{"formula": "bare Ge(100), with buckled dimers (p(2×2)) versus amorphous SiO2 with 4.1 OH per nm²", "case": "initial uptake of Si3H8 with no inhibitor, precursor at 10 Pa", "xc": "transition-state theory on optB88-vdW//r²SCAN+rVV10 (no better than guessing on published processes)", "remark": "r2SCAN+rVV10 missed its lab check on sticking probabilities; first steps on ideal surfaces, not a film's selectivity; one patch of a glass that a learned potential made; the limits are for a further step that takes 1 s or no time; the slab has a lower form; this approach missed its lab check on selectivity", "lower-limit uptake-rate ratio of bare germanium to SiO2 at 500 °C (log10 scale)": 3.5, "lower-limit uptake-rate ratio of bare germanium to SiO2 at 600 °C (log10 scale)": 2.3, "log₁₀ of the bare Ge to SiO2 uptake-rate ratio at 500 °C (upper limit)": 5.6, "log₁₀ of the bare Ge to SiO2 uptake-rate ratio at 600 °C (upper limit)": 5.0}